Calculated properties

When the cleavage of the Si–N bond of the silicon nitride cluster model Si(NH2)2F-NHSiH3 by HF in aqueous solution (4 further explicit waters, etchant at 1 mol/L, associative path) is calculated with ωB97M-V/C-PCM//B3LYP-D4 (remark: this method missed its lab check; probably overstates the barrier, as another protonated group would leave first; ωB97M-V's Si-N barriers are far below those from measured etch rates), the free energy of activation ΔG_act (25 °C, max. rise from reactants or any prior minimum) is 61.9 kJ mol⁻¹ and the log₁₀(k_TST/s⁻¹) per bond (25 °C, [etchant] = 1 M) is 1.9.
When Si-O bond breaking by H2O2(aq), without O-O scission, in SiO2 modeled as a Si(OH)3-OSi(OH)3 cluster (3 further explicit waters, etchant at 1 mol/L, an alternative to the lowest path found, associative path) is calculated with r²SCAN-D4/SMD//B3LYP-D4 (remark: this method missed its lab check), the free energy of activation ΔG_act (25 °C, max. rise from reactants or any prior minimum) is 69.8 kJ mol⁻¹.
We ran PBE0-D3(BJ)/SMD//B3LYP-D4 on the Al–N bond-breaking step in the wet etching of AlN (modeled by the Al(OH)2(H2O)-NHAl(OH)2(H2O) cluster) by aqueous HO2⁻ with retention of the etchant's O–O bond (3 further explicit waters, etchant at 1 mol/L, a path on which the metal first binds the new group) (remark: this method missed its lab check; the metal has fewer neighbors than in many solids, so may react far more easily than its film; the metal may hold too few waters; ωB97M-V's barriers on metals are below measured ones; forms with a further bridge, which can be much lower, were left out) and found that its free energy of activation ΔG_act (25 °C, max. rise from reactants or any prior minimum) is 70.7 kJ mol⁻¹ and its log₁₀(k_TST/s⁻¹) per bond (25 °C, [etchant] = 1 M) is 0.4.
We ran DLPNO-CCSD(T)/CBS//B3LYP-D4 plus ωB97M-V/SMD solvation on the Si-N bond-breaking reaction in wet etching of silicon nitride by aqueous HF plus H3O⁺ (cluster model Si(NH2)2(OH)-NHSiH3) (3 further explicit waters, etchant at 1 mol/L, its parts already together, an alternative to the lowest path found, associative path) (remark: this method missed its lab check; ωB97M-V's Si-N barriers are far below those from measured etch rates) and found that its free energy of activation ΔG_act (25 °C, max. rise from reactants or any prior minimum) is 45.4 kJ mol⁻¹.
When the aqueous cleavage of the Ge-O bond of GeH(GeH3)2-OH (a cluster model of germanium) by F⁻ (3 further explicit waters, etchant at 1 mol/L, associative path) is calculated with ωB97M-V/C-PCM//B3LYP-D4 (remark: this method missed its lab check; rough, as its top isn't a saddle), the free energy of activation ΔG_act (25 °C, max. rise from reactants or any prior minimum) is 93.1 kJ mol⁻¹ and the log₁₀(k_TST/s⁻¹) per bond (25 °C, [etchant] = 1 M) is -3.5.
We ran DLPNO-CCSD(T)/CBS//B3LYP-D4 plus ωB97M-V/SMD solvation on the solution-phase oxidation by HO2⁻ of the Si–Si linkage in Si(SiH3)F2–SiH3 (a cluster mimicking silicon, with water as solvent) (3 further explicit waters, etchant at 1 mol/L, multistep oxidation) (remark: this method missed its lab check) and found that its free energy of activation ΔG_act (25 °C, max. rise from reactants or any prior minimum) is 26.8 kJ mol⁻¹ and its log₁₀(k_TST/s⁻¹) per bond (25 °C, [etchant] = 1 M) is 8.1.
When the aqueous cleavage of the Si-O bond of SiF3-OSi(OH)3 (a cluster model of SiO2) by water (helped by ethylenediamine) (3 further explicit waters, etchant at 1 mol/L, associative path) is calculated with LC-ωPBE-D3(BJ)/SMD//B3LYP-D4 (remark: this method missed its lab check), the free energy of activation ΔG_act (25 °C, max. rise from reactants or any prior minimum) is 41.1 kJ mol⁻¹ and the log₁₀(k_TST/s⁻¹) per bond (25 °C, [etchant] = 1 M) is 5.6.
We ran r²SCAN-D4/SMD//B3LYP-D4 on aqueous-phase scission of the silicon–oxygen bond in Si(OSiH3)2(OH)-OH (a molecular model for SiO2) by H3PO4 (3 further explicit waters, etchant at 1 mol/L, associative path) (remark: this method missed its lab check) and found that its free energy of activation ΔG_act (25 °C, max. rise from reactants or any prior minimum) is 60.7 kJ mol⁻¹ and its log₁₀(k_TST/s⁻¹) per bond (25 °C, [etchant] = 1 M) is 2.2.
We ran PBE0-D3(BJ)/SMD//B3LYP-D4 on the aqueous cleavage of the Si-N bond of Si(NHSiH3)2(OH)-NHSiH3 (a cluster model of silicon nitride) by acid hydrolysis with H3O⁺ (3 further explicit waters, etchant at 1 mol/L, associative path) (remark: this method missed its lab check; ωB97M-V's Si-N barriers are far below those from measured etch rates) and found that its free energy of activation ΔG_act (25 °C, max. rise from reactants or any prior minimum) is 54.7 kJ mol⁻¹ and its log₁₀(k_TST/s⁻¹) per bond (25 °C, [etchant] = 1 M) is 3.2.
When aqueous-phase scission of the silicon–germanium bond in SiH(GeH3)(SiH3)-GeH3 (a molecular model for SiGe) by HF (3 further explicit waters, etchant at 1 mol/L, an alternative to the lowest path found, associative path) is calculated with r²SCAN-D4/SMD//B3LYP-D4 (remark: this method missed its lab check; ωB97M-V's barriers for Ge and SiGe are far above those from measured etch rates), the free energy of activation ΔG_act (25 °C, max. rise from reactants or any prior minimum) is 103.2 kJ mol⁻¹.
We ran ωB97M-V/C-PCM//B3LYP-D4 on the aqueous cleavage of the Si-H bond of Si(SiH3)(SnH3)(OH)-H (a cluster model of SiGeSn) by OH⁻ (3 further explicit waters, etchant at 1 mol/L, an alternative to the lowest path found, associative path) (remark: this method missed its lab check) and found that its free energy of activation ΔG_act (25 °C, max. rise from reactants or any prior minimum) is 49.7 kJ mol⁻¹.
We ran LC-ωPBE-D3(BJ)/SMD//B3LYP-D4 on Si-Si bond cleavage in SiH2F-SiH3 (a cluster model of silicon) by F⁻ in aqueous solution (3 further explicit waters, etchant at 1 mol/L, an alternative to the lowest path found, associative path) (remark: this method missed its lab check; rough, as a constrained structure stands in for a saddle) and found that its free energy of activation ΔG_act (25 °C, max. rise from reactants or any prior minimum) is 85.7 kJ mol⁻¹.
When the aqueous cleavage of the In-O bond of In(OH)2(H2O)-OIn(OH)2(H2O) (a cluster model of In2O3) by H2SO4 (3 further explicit waters, etchant at 1 mol/L, its parts already together, a path on which the metal first binds the new group) is calculated with r²SCAN-D4/SMD//B3LYP-D4 (remark: this method missed its lab check; the metal has fewer neighbors than in many solids, so may react far more easily than its film; the metal may hold too few waters; ωB97M-V's barriers on metals are below measured ones; forms with a further bridge, which can be much lower, were left out), the free energy of activation ΔG_act (25 °C, max. rise from reactants or any prior minimum) is 54.4 kJ mol⁻¹ and the common logarithm of the transition-state theory (TST) rate per bond per second with 1 molar pre-associated etchant at 25 °C is 3.3.
We ran ωB97M-V/C-PCM//B3LYP-D4 on the cleavage of the Ge–Sn bond by aqueous F⁻ in the GeH3-SnH3 cluster model of GeSn (3 further explicit waters, etchant at 1 mol/L, direct path with no adduct) (remark: this method missed its lab check) and found that its free energy of activation ΔG_act (25 °C, max. rise from reactants or any prior minimum) is 131.4 kJ mol⁻¹ and its log₁₀(k_TST/s⁻¹) per bond (25 °C, [etchant] = 1 M) is -10.2.
When the aqueous cleavage of the Si-O bond of Si(OH)3-OTi(OH)3 (a cluster model of a silicate of Ti) by HF (3 further explicit waters, etchant at 1 mol/L, associative path) is calculated with r²SCAN-D4/SMD//B3LYP-D4 (remark: this method missed its lab check; the metal has fewer neighbors than in many solids, so may react far more easily than its film; the metal may hold too few waters; forms with a further bridge, which can be much lower, were left out), the free energy of activation ΔG_act (25 °C, max. rise from reactants or any prior minimum) is 39.9 kJ mol⁻¹ and the log₁₀(k_TST/s⁻¹) per bond (25 °C, [etchant] = 1 M) is 5.8.
When HF-induced Si–Si bond scission in the silicon model cluster SiH2(OH)–SiH3 in the aqueous phase (3 further explicit waters, etchant at 1 mol/L, an alternative to the lowest path found, associative path) is calculated with DLPNO-CCSD(T)/CBS//B3LYP-D4 plus ωB97M-V/SMD solvation (remark: this method missed its lab check), the free energy of activation ΔG_act (25 °C, max. rise from reactants or any prior minimum) is 93.8 kJ mol⁻¹.
We ran ωB97M-V/C-PCM//B3LYP-D4 on OH⁻-mediated Ti–O bond scission in the TiO2 model cluster Ti(OH)3-OTi(OH)3 in water (3 further explicit waters, etchant at 1 mol/L, hydrolysis) (remark: this method missed its lab check; the metal has fewer neighbors than in many solids, so may react far more easily than its film; the metal may hold too few waters; ωB97M-V's barriers on metals are below measured ones; forms with a further bridge, which can be much lower, were left out) and found that its free energy of activation ΔG_act (25 °C, max. rise from reactants or any prior minimum) is 34.0 kJ mol⁻¹ and its log₁₀(k_TST/s⁻¹) per bond (25 °C, [etchant] = 1 M) is 6.8.
When aqueous-phase oxidation by the HO2⁻ anion of the Si–H bond in SiGe modeled as a Si(GeH3)F2–H cluster (3 further explicit waters, etchant at 1 mol/L, an alternative to the lowest path found, multistep oxidation) is calculated with ωB97M-V/SMD//B3LYP-D4 (remark: this method missed its lab check; rough, as a constrained structure stands in for a saddle; probably too high, as this functional overestimates saddles with a long O-O bond), the free energy of activation ΔG_act (25 °C, max. rise from reactants or any prior minimum) is 75.9 kJ mol⁻¹.
We ran r²SCAN-D4/SMD//B3LYP-D4 on the aqueous cleavage of the Sn-O bond of Sn(OH)3-OSn(OH)3 (a cluster model of SnO2) by H3PO4 (3 further explicit waters, etchant at 1 mol/L, an alternative to the lowest path found, a path on which the metal first binds the new group) (remark: this method missed its lab check; the metal has fewer neighbors than in many solids, so may react far more easily than its film; the metal may hold too few waters; ωB97M-V's barriers on metals are below measured ones; forms with a further bridge, which can be much lower, were left out) and found that its free energy of activation ΔG_act (25 °C, max. rise from reactants or any prior minimum) is 41.6 kJ mol⁻¹.
When the aqueous cleavage of the Si-Cl bond of SiCl(OH)2-Cl by F⁻ (3 further explicit waters, etchant at 1 mol/L, associative path) is calculated with r²SCAN-D4/SMD//B3LYP-D4 (remark: this method missed its lab check), the free energy of activation ΔG_act (25 °C, max. rise from reactants or any prior minimum) is 32.7 kJ mol⁻¹ and the log₁₀(k_TST/s⁻¹) per bond (25 °C, [etchant] = 1 M) is 7.1.
When the wet-etch step in which aqueous F⁻ breaks the Si-H bond on silicon (modeled as the cluster Si(SiH3)F2-H) (3 further explicit waters, etchant at 1 mol/L, an alternative to the lowest path found, associative path) is calculated with ωB97M-V/C-PCM//B3LYP-D4 (remark: this method missed its lab check), the free energy of activation ΔG_act (25 °C, max. rise from reactants or any prior minimum) is 102.9 kJ mol⁻¹.
When the aqueous cleavage of the Si-Si bond of Si(OSiH3)2(SiH3)-SiH3 (a cluster model of silicon under its native oxide) by water (3 further explicit waters, in pure water, an alternative to the lowest path found, associative path) is calculated with r²SCAN-D4/SMD//B3LYP-D4 (remark: this method missed its lab check), the free energy of activation ΔG_act (25 °C, max. rise from reactants or any prior minimum) is 89.4 kJ mol⁻¹.
We ran PBE0-D3(BJ)/SMD//B3LYP-D4 on the aqueous cleavage of the Si-H bond of Si(SiH3)3-H (a cluster model of silicon) by water (helped by HF) (3 further explicit waters, etchant at 1 mol/L, associative path) (remark: this method missed its lab check) and found that its free energy of activation ΔG_act (25 °C, max. rise from reactants or any prior minimum) is 129.4 kJ mol⁻¹ and its log₁₀(k_TST/s⁻¹) per bond (25 °C, [etchant] = 1 M) is -9.9.
We ran ωB97M-V/C-PCM//B3LYP-D4 on the aqueous reaction Si(OH)3-NH2 + F⁻ (Si–N cleavage, SiN_x cluster model) (2 further explicit waters, etchant at 1 mol/L, an alternative to the lowest path found, associative path) (remark: this method missed its lab check; ωB97M-V's Si-N barriers are far below those from measured etch rates) and found that its free energy of activation ΔG_act (25 °C, max. rise from reactants or any prior minimum) is 35.4 kJ mol⁻¹.
When the aqueous cleavage of the Si-O bond of Si(OSiH3)2(SiH3)-OSiH3 (a cluster model of silicon's native oxide) by F⁻ (3 further explicit waters, etchant at 1 mol/L, associative path) is calculated with PBE0-D3(BJ)/SMD//B3LYP-D4 (remark: this method missed its lab check), the free energy of activation ΔG_act (25 °C, max. rise from reactants or any prior minimum) is 74.8 kJ mol⁻¹ and the log₁₀(k_TST/s⁻¹) per bond (25 °C, [etchant] = 1 M) is -0.3.
When the aqueous oxidation of the Si-Si bond of Si(OH)3-SiH3 (a cluster model of silicon) by H2O2 with F⁻ (3 further explicit waters, etchant at 1 mol/L, its parts already together, multistep oxidation) is calculated with ωB97M-V/SMD//B3LYP-D4 (remark: this method missed its lab check), the free energy of activation ΔG_act (25 °C, max. rise from reactants or any prior minimum) is 78.2 kJ mol⁻¹ and the common logarithm of the transition-state theory (TST) rate per bond per second with 1 molar pre-associated etchant at 25 °C is -0.9.
When the aqueous cleavage of the Si-O bond of Si(OH)2-O in the ring Si(OH)2O(SiH2O)2 (a cluster model of strained SiO2) by water (helped by H3PO4) (3 further explicit waters, etchant at 1 mol/L, associative path) is calculated with PBE0-D3(BJ)/SMD//B3LYP-D4 (remark: this method missed its lab check), the free energy of activation ΔG_act (25 °C, max. rise from reactants or any prior minimum) is 73.7 kJ mol⁻¹ and the log₁₀(k_TST/s⁻¹) per bond (25 °C, [etchant] = 1 M) is -0.1.
We ran PBE0-D3(BJ)/SMD//B3LYP-D4 on the Zr-O bond-breaking step in the wet etch of Zr(OH)3-OSi(OH)3 (cluster model of Zr silicate) by aqueous HF with H3O⁺ (3 further explicit waters, etchant at 1 mol/L, its parts already together, a path on which the metal first binds the new group) (remark: this method missed its lab check; the metal has fewer neighbors than in many solids, so may react far more easily than its film; the metal may hold too few waters; ωB97M-V's barriers on metals are below measured ones; forms with a further bridge, which can be much lower, were left out) and found that its free energy of activation ΔG_act (25 °C, max. rise from reactants or any prior minimum) is 57.4 kJ mol⁻¹ and its common logarithm of the transition-state theory (TST) rate per bond per second with 1 molar pre-associated etchant at 25 °C is 2.7.
We ran DLPNO-CCSD(T)/CBS//B3LYP-D4 plus ωB97M-V/SMD solvation on neutral aqueous hydrolysis of Al(OH)2(H2O)–NHAl(OH)2(H2O) (a cluster mimicking AlN) at the Al–N bond (3 further explicit waters, in pure water, hydrolysis) (remark: this method missed its lab check; the metal has fewer neighbors than in many solids, so may react far more easily than its film; the metal may hold too few waters; ωB97M-V's barriers on metals are below measured ones; forms with a further bridge, which can be much lower, were left out) and found that its free energy of activation ΔG_act (25 °C, max. rise from reactants or any prior minimum) is 64.7 kJ mol⁻¹ and its log10 of the per-bond transition state theory rate in s⁻¹ at 25 °C in pure H2O is 1.5.
When P–O bond cleavage in PO(OH)2-OPO(OH)2 (a cluster model of phosphosilicate glass) by OH⁻ in aqueous solution (3 further explicit waters, etchant at 1 mol/L, an alternative to the lowest path found, direct path with no adduct) is calculated with PBE0-D3(BJ)/SMD//B3LYP-D4 (remark: this method missed its lab check), the free energy of activation ΔG_act (25 °C, max. rise from reactants or any prior minimum) is 122.1 kJ mol⁻¹.
When the aqueous cleavage of the Si-O bond of Si(OSiH3)(OH)2-OSiH3 (a cluster model of SiO2) by F⁻ with NH4⁺ (3 further explicit waters, etchant at 1 mol/L, its parts already together, associative path) is calculated with LC-ωPBE-D3(BJ)/SMD//B3LYP-D4 (remark: this method missed its lab check), the free energy of activation ΔG_act (25 °C, max. rise from reactants or any prior minimum) is 71.4 kJ mol⁻¹ and the common logarithm of the transition-state theory (TST) rate per bond per second with 1 molar pre-associated etchant at 25 °C is 0.3.
When the wet-etch step in which HF and H3O⁺ in water jointly break the Si-O bond of the SiO2 cluster model Si(OSiH3)3-OH (3 further explicit waters, etchant at 1 mol/L, its parts already together, an alternative to the lowest path found, associative path) is calculated with ωB97M-V/C-PCM//B3LYP-D4 (remark: this method missed its lab check), the free energy of activation ΔG_act (25 °C, max. rise from reactants or any prior minimum) is 83.0 kJ mol⁻¹.